Calculated properties

Calculations on Ge1 Mn1 O5 Pr1 (P-1, No. 2) with r2SCAN+U yield a bulk modulus of 130 GPa.
Calculations on SrSe2 (Pnma) with r2SCAN+rVV10 yield a bulk modulus of 52 GPa.
Calculations on Ba3 Cu2 Fe2 O5 Se2 (I4/mmm, No. 139) with DFT-r2SCAN yield a bulk modulus of 92 GPa.
With DFT-r2SCAN, we obtain for Co2 Ni1 Zr8 (C2/m, No. 12) a bulk modulus of 109 GPa.
Calculations on CaLaNi2 (R3m) with r2SCAN+rVV10 yield a bulk modulus of 38 GPa.
With r2SCAN+rVV10, we obtain for La4Se3S (Cmmm) a bulk modulus of 78 GPa.
Calculations on CBrF3 (P21/c) with r2SCAN+rVV10 yield a bulk modulus of 9 GPa.
With DFT-r2SCAN, we obtain for HfTi3Al3 (P63/m) a bulk modulus of 120 GPa.